{"compound": "the reaction cyclo[C(C(C)(CH3))CHCHC(CH2)CHCH]* + O* → cyclo[C(C(C)(CH2))CHCHC(CH2)CHCH]* + OH* on Ru(0001)", "method": "optB88-vdW//rev-vdW-DF2", "remark": "the same calculation in rev-vdW-DF2 missed its lab check; the barrier may be too low, as DFT didn't follow the whole path", "E_TS − E_IS, with the reactants adsorbed separately as the initial state [eV]": 1.55}